wurtzite gallium nitride, silicon replacing nitrogen, charge 0, spin 1/2, about C1 symmetry, nucleus: Ga with 4 N at 1.93 to 1.95 Å, 4.99 Å from the atom with the most spin / PBEsol on HSE06 geometries (remark: the isotropic part lacks core polarization) / ⁶⁹Ga isotropic hyperfine coupling: 31.0 MHz / Ga-69 dipolar hyperfine constant A_dip (A∥ = A_iso + 2A_dip): 3.92 MHz